DFT results

formula & symmetry & functional & remark & result \\
\hline
hexagonal Pt$_4$Cs & P6$_3$/mmc & r2SCAN meta-GGA & - & formation energy from the elements -0.04 eV per atom \\
trigonal Ti$_3$Mg$_4$N$_4$ & P-3m1 & r2SCAN meta-GGA & - & formation energy from the elements -1.24 eV per atom \\
orthorhombic Bi$_2$RuSr$_7$ & Cmc2$_1$ & r2SCAN+rVV10 & the magnetic order is undecided & maximum on-site magnetic moment 0.08 μB; magnetisation μ$_{0M}$ 0.00 T; absolute spin polarisation at the Fermi level 1 % \\
tetragonal Co$_5$FeTa$_2$B$_2$ & P4/mbm & r2SCAN meta-GGA & - & incompressibility 251 GPa \\